First-principles data

Crystal	System	Functional	Remark	Change in adsorption energy from the clean surface (positive if weaker) [eV]
C2H5 adsorbed on Mo(110) precovered with 2.3 (Cp) per nm²	1.75 nm² cell	r2SCAN+rVV10//rev-vdW-DF2	the same calculation in rev-vdW-DF2 missed its lab check on clean surfaces; the clean surface's cell may differ in width	0.14
adsorbed H atom on the (0001) surface of Ru precovered with 1.9 CF3C(O)CHC(O)CF3 per nm²	1.59 nm² cell, hfac: hexafluoroacetylacetonate	rev-vdW-DF2	this method missed its lab check on clean surfaces; the clean surface's cell may differ in width	-0.08
adsorbed H atom on the (111) surface of Rh precovered with 1.9 CF3C(O)CHC(O)CF3 per nm²	1.57 nm² cell, hfac: hexafluoroacetylacetonate	rev-vdW-DF2	this method missed its lab check on clean surfaces; the clean surface's cell may differ in width	0.06
TiCl4 adsorbed on Si-terminated C54-TiSi2(111) precovered with 8.8 CH3 per nm²	1.36 nm² cell	rev-vdW-DF2	this method missed its lab check on clean surfaces; the surface itself rearranges; an adsorbed state may be short-lived; may include a further rebuilding of the surface; it binds differently on the clean surface	0.25